First-principles data

Formula & System & Method & Remark & Stable charge across the gap of Si [e] \\
\hline
an O dangling bond (backed by one Si) near the interface of SiO2 on Si(001) under 1.5% biaxial compression & 5.4 Å into the amorphous SiO2 from interface 1 & HSE06 hybrid DFT & one site in one model; shallow levels aren't counted; a nearby site is lower; a lower state of another sort isn't counted & -1 \\
Si dangling bond (backed by two Si and one O) with added H near the interface of La-doped HfO2/SiO2 on Si(001) & bottom interface Si(001)/SiO2, no. 4, 0.4 Å on the Si side & r2SCAN meta-GGA & one site in one model; shallow levels aren't counted; a lower structure may be missing & 0.00 \\
N substituting for the Si atom at a dangling-bond site (three Si back bonds) near the Al2O3/Si(001) interface & bottom interface Si(001)/Al2O3, no. 2, 0.6 Å on the Si side & r2SCAN meta-GGA & one site in one model; shallow levels aren't counted & 0.00 \\
Si dangling bond (backed by three Si) with added SH near the interface of HfO2 on Si(001) & 0.6 Å beneath the top (001) surface of Si in contact with HfO2, interface 1 & HISS & one site in one model; shallow levels aren't counted; a lower structure may be missing & 0.00 \\
near-interface N-Si2 dangling bond in the Si3N4/Si(001) system & depth in a-Si3N4 = 1.4 Å, relative to interface 2 & r2SCAN meta-GGA & one site in one model; shallow levels aren't counted & -1 \\
N dangling bond (backed by two Si) with S in place of the N near the interface of Si4O5N2 on Si(001) & depth in a-Si4O5N2 = 3.7 Å, relative to interface 2 & r2SCAN meta-GGA & one site in one model; shallow levels aren't counted & 0.00 \\